Computed values

CaGe2P2 in R-3m, -1.6% biaxial strain in the (0001) plane by PET-MAD-S 1.6 (machine-learned potential) -> volume 20 Å³ per atom
ordered Hf0.25Zr0.75O2 in P1, (001) biaxial strain, ε = -0.75% by r2SCAN -> volume 11 Å³ per atom
YAgTe2 in P-3m1 by PBEsol -> volume 27 Å³ per atom
Cs3ReO4 in I-42m by PBEsol -> volume 23 Å³ per atom
Ti2MnIr2NiAl2 in P-4m2 by r2SCAN -> volume 13 Å³ per atom
CrCo2Ir2ZnGa2 in P4mm by MACE-MPA-0 (machine-learned potential) -> volume 13 Å³ per atom
Li2CoCrO4 in C2/m by PET-OMat-S (machine-learned potential) -> volume 9 Å³ per atom
MgAsP in Pna21 by r2SCAN -> volume 25 Å³ per atom